Calculated properties

Calculations on NaY(SO4)2 (sodium yttrium sulfate) in P2_1/m with DFT (r2SCAN) yield an E_f of -2.25 eV per atom.
Calculations on InScAg2O4 in P-3m1 with DFT (r2SCAN) yield an E_f of -1.87 eV per atom.
With r²SCAN+U, we obtain for C-type iron(III) metaphosphate an E_f of -2.30 eV per atom.
With r²SCAN+rVV10, we obtain for CdSrGeS4 in Ama2 an E_f of -1.18 eV per atom.
With DFT (r2SCAN), we obtain for AlSiP in P3m1 an E_f of -0.44 eV per atom.
With DFT (r2SCAN), we obtain for barite-type CaSO4 in Pnma an E_f of -2.35 eV per atom. In experiments on CaSO4 (Cmcm), the formation enthalpy is -1434.1 kJ/mol (298 K, insoluble form).
Calculations on orthorhombic FeMnP with DFT (r2SCAN) yield an E_f of -0.50 eV per atom.
With r²SCAN+U, we obtain for V10SrO15 in Cmce an E_f of -2.54 eV per atom.
Calculations on CuAs2O6 in C2/m with DFT (r2SCAN) yield an E_f of -1.16 eV per atom.
With DFT (r2SCAN), we obtain for EuPt2 in Fd-3m an E_f of -1.06 eV per atom.
With DFT (r2SCAN), we obtain for Ca3Ga2Ge3O12 in Ia-3d an E_f of -2.47 eV per atom.
With r²SCAN+rVV10, we obtain for Sr3As2 (strontium arsenide) in Pnma an E_f of -1.36 eV per atom. Experiment gives Sr3As2 (phase not stated) a formation enthalpy of -147.3 kcal/mol (298 K).
With r²SCAN+U, we obtain for Mn2SrF6 in P-31m an E_f of -3.35 eV per atom.
Calculations on VGaF6 in R-3 with r²SCAN+U yield an E_f of -3.06 eV per atom.
With r²SCAN+rVV10, we obtain for Hg2CdTe2Se in Cmc21 an E_f of -0.31 eV per atom.
Calculations on GaO (gallium monoxide) in Imm2 with DFT (r2SCAN) yield an E_f of -1.73 eV per atom.
With DFT (r2SCAN), we obtain for Re2SrBa3O9 in P6_3/m an E_f of -2.57 eV per atom.
Calculations on GdNi2B2C in I4/mmm with DFT (r2SCAN) yield an E_f of -0.53 eV per atom.
Calculations on Zr2Fe12P7 in P-6 with DFT (r2SCAN) yield an E_f of -0.56 eV per atom.
With r²SCAN+rVV10, we obtain for ordered CdTe0.25S0.75 in R3m an E_f of -0.68 eV per atom.
Calculations on CaCuF5 in C2/c with DFT (r2SCAN) yield an E_f of -2.76 eV per atom.
With r²SCAN+rVV10, we obtain for SbTeSe in C2/m an E_f of -0.15 eV per atom.
Calculations on Mg4Te3S in Pmm2 with r²SCAN+rVV10 yield an E_f of -1.15 eV per atom.
Calculations on TiGd4O4Se4 in C2/m with DFT (r2SCAN) yield an E_f of -2.89 eV per atom.